Cr2Mo3O12 (chromium molybdate) (space group #60)
functional: r²SCAN
modulus of elasticity in shear: 41 GPa
modulus of elasticity: 100 GPa